Crystal & Method & Remark & Result \\
\hline
a vacancy of Mo in free-standing monolayer MoS2 (2H) under 4% biaxial tension & r²SCAN+rVV10 & not checked against measurements & E^f[D^0] with bcc Mo as the Mo reservoir 6.39 eV; formation energy at q = 0 under molybdenum-rich conditions 6.39 eV; formation energy at q = 0 under sulfur-rich conditions 3.76 eV \\
in-plane Se divacancy in free-standing monolayer 2H-MoSe2 & r²SCAN+rVV10 & not checked against measurements & neutral defect formation energy relative to bulk Se 5.63 eV; formation energy at q = 0 under molybdenum-rich conditions 3.58 eV; formation energy at q = 0 under selenium-rich conditions 5.63 eV \\
Ti_Se in free-standing monolayer 2H-WSe2 & r²SCAN+rVV10 & a lower bound, as the guest's own compounds aren't counted; not checked against measurements & E_form (neutral, W-rich, hcp Ti reservoir) 2.03 eV; E_form (neutral, Se-rich, hcp Ti reservoir) 2.85 eV \\
Ni on S's site in free-standing monolayer 2H-WS2 & HSE06 & a hybrid suits the metal reservoir poorly; a lower bound, as the guest's own compounds aren't counted; not checked against measurements & formation energy of the neutral defect, W-rich, relative to face-centred cubic Ni 2.04 eV; formation energy of the neutral defect, S-rich, relative to face-centred cubic Ni 3.41 eV \\
(CH3)_N in free-standing monolayer h-BN & HSE06 & the same atoms are lower as another defect; depends on the cell's size; not checked against measurements & formation energy when neutral (from graphite, H2 gas and N2 gas) 3.42 eV \\